According to hybrid DFT (HSE06), delafossite AgCoO2 (R-3m) has a computed Eg of 2.7 eV.
According to hybrid DFT (HSE06), K3 Nb2 S11 (C2/c) has a computed Eg of 2.3 eV.